| formula | case | theory | shortest W-Ir bond length between adsorbate and surface [Å] |
|---|---|---|---|
| W(NtBu)2(NMe2)2 adsorbed on bare Ir(111) | molecular adsorption, coverage 0.63 nm⁻² | vdW-DF2 | 2.72 |